Simulation summary

binary-encounter-Bethe (BEB) theory on Hartree-Fock orbitals with an ωB97M-V threshold gives gaseous SiOCl(OH) (name: chloro(hydroxo)oxosilicon) (remark: not checked against measurements) a peak total electron-impact ionization cross section of 8.51 Å² and an electron energy at the peak of the ionization cross section of 84 eV.

r2SCAN + harmonic transition-state theory predicts that oxygen vacancy near the a-HfO2/a-InGaZn4O7 interface (0.8 Å into the amorphous HfO2 from interface 2, total charge +2, reaction: H in the O vacancy + H on a nearby anion → the vacancy + H2) (remark: one path at one site in one model; the reactants have a lower arrangement; only H's modes are counted, with one too many at the saddle; no tunnelling; not checked against measurements) has a kinetic isotope effect on the forward rate, hydrogen over deuterium (at 125 °C) of 1.6 and a kinetic isotope effect on the forward rate, hydrogen over deuterium (at 400 °C) of 1.2.

r2SCAN with HSE06 band edges gives a W_Zr center in PZT 50/50 (Pb2ZrTiO6) (R3m) (under the most favourable growth conditions for the dopant, Δμ_W = -2.56 eV and Δμ_Zr = -6.26 eV relative to the elemental phases) (remark: not checked against measurements) a formation energy with Fermi level at valence band top (charge +2) of -4.50 eV, a formation energy with Fermi level at valence band top (charge +1) of -1.55 eV, a formation energy with Fermi level at valence band top (charge 0) of 1.56 eV and a formation energy with Fermi level in mid gap of -0.63 eV.

harmonic transition-state theory on optB88-vdW//rev-vdW-DF2 gives the reaction MoF6* → MoF5* + F* on Si-terminated tetragonal MoSi2(112) precovered with 9.7 F per nm² (1.24 nm² cell) (remark: the same calculation in rev-vdW-DF2 missed its lab check on clean surfaces' barriers; the surface itself rearranges; the layer rearranges into a higher form than its reference, and a lower one may exist; an adsorbed state may be short-lived; the barrier may be too high, as the path starts above the reactants' lowest state; may include a further rebuilding of the surface) a log10 of the forward rate constant in s⁻¹ (200 °C) of 9.7, a log10 of the forward rate constant in s⁻¹ (300 °C) of 10.2 and a log10 of the forward rate constant in s⁻¹ (400 °C) of 10.6.

PBE0-D3(BJ) on r2SCAN+rVV10 geometries gives the reaction Al-O + HBr → Al-Br + H-O of one molecule with one Al-O bond in Al2O3 with an amorphous structure (one representative bond, d(Al–O) = 1.74 Å, forming ∠Al–O–Al = 114° and 116°, attacked Al bound to 4 O, leaving O to 3 Al) (remark: a learned potential made the glass) a calculated gap of the cell at Γ (before the molecule comes) of 6.40 eV and a calculated gap of the cell at Γ (with the molecule beside it, before it reacts) of 6.06 eV.

HSE06 (partly with r2SCAN force constants) + T-matrix and Boltzmann transport predicts that interstitial Ni in cubic BAs (F-43m) (neutral, 1e20 defects/cm³, 300 K, relaxation-time approximation) (remark: the same calculation in r2SCAN missed its lab check) has a phonon frequency (below which 50% of the heat is carried) of 5.0 THz and a phonon mean free path (below which 50% of the heat is carried) of 170 nm.

vdW-DF2 predicts that NH3(ads) on clean Cu(110) (associative (non-dissociative) adsorption at 0.93 nm⁻²) (remark: the same calculation in r2SCAN+rVV10 missed its lab check) has an adsorption energy (negative if bound) of -0.68 eV.

ωB97M-V//r2SCAN+rVV10 gives the reaction O-HfCl3* + tBuOH → O-HfCl2(OtBu)* + HCl (co-reactant's ligand exchange; following O-H* + HfCl4 → O-HfCl3* + HCl; the grafted Hf is bonded to one O and one OH of the surface) on SiO2(101) surface (α-cristobalite) bearing 4.9 OH/nm² as single silanols (slab model with a 1.63 nm² lateral cell) (remark: not checked against measurements) an adsorption energy before reaction (negative if bound) of -1.23 eV, a reaction energy (from the separated reactants to the separated products) of 0.04 eV, a reaction energy (from the separated reactants to the separated products, at the best site found) of -0.17 eV, a reaction energy (from the separated reactants to the adsorbed products, before desorption) of -0.29 eV and a desorption energy of the gaseous product of 0.33 eV.

DFT (PBEsol) predicts that wz-AlN with Sc on 25% of all cation sites, ordered into alternate cation layers along c (fully relaxed Al36Sc12N48 supercell) has a longitudinal sound speed along c at open circuit of 9.21 km/s.

HISS predicts that a N_O center in monoclinic hafnium oxide (P21/c) (oxygen site having 3 hafnium neighbours, mean distance 2.08 Å, excess of spin-up over spin-down worth 1 μB at charge +6 and 0 μB at charge +5, charge +5 relaxed to a metastable form) (remark: it has rearranged away from the named sites; an unsure charge correction; the host also self-traps holes; such barriers missed their lab check, and real ones can be far lower) has a classical capture barrier from the configuration-coordinate curves (hole capture at charge +5) of 0.14 eV and a Marcus capture barrier (hole capture at charge +5) of 0.14 eV.

DD-RSH-CAM predicts that a Ge_Y center in orthorhombic yttrium fluoride (Pnma) (remark: the carriers may be the host's own; a charge may not be stable; this method missed its lab check) has a lowest stable charge of -3 e.

PBEsol on r2SCAN+rVV10 geometries predicts that a free-standing (111) film of 5 cation layers cut from polar orthorhombic (Pca21) Hf0.5Zr0.5O2 (polar axis c, Hf and Zr in alternate planes, in-plane lattice relaxed, with areas as cut, bare) (remark: not checked against measurements) has an energy of the crystal that it was cut from relative to the bulk monoclinic (P21/c) phase of 55.2 meV per cation and a vacuum level at the polarization's positive face minus that at its negative face of -1.91 eV.

HSE06 at r2SCAN's lattice predicts that a C_i center in β-gallium oxide (C2/m) (charge +2, C1 symmetry, local vibrational mode: the 2nd highest of 3, mainly a stretch of O-C) (remark: its lab check passed, but had no case like this) has a harmonic wavenumber of 1361 cm-1.

r2SCAN meta-GGA predicts that HfO2 in the polar orthorhombic Pca2_1 structure with Al replacing 6.25% and Si replacing 3.12% of the cations, charge-balanced by vacancies on 1.56% of the O sites (cell and ions relaxed to zero stress, single Hf29Al2SiO63 SQS cell) (remark: not checked against measurements) has a mean optical permittivity of 4.56.

ωB97X-D3(BJ) gives gaseous WCl5(NCMe)⁻ (triplet, anion of: (acetonitrile)pentachlorotungsten) a zero-point energy of 1.457 eV.

r2SCAN+rVV10 predicts that P42/nmc ZrO2 containing 12.5 cation% Gd, 6.25 cation% Ge and compensating vacancies on 3.12% of O sites (cell and ions relaxed to zero stress, single Zr26Gd4Ge2O62 SQS cell) (remark: not checked against measurements; 4f levels left out) has a calculated band gap (counting any defect levels) of 4.30 eV.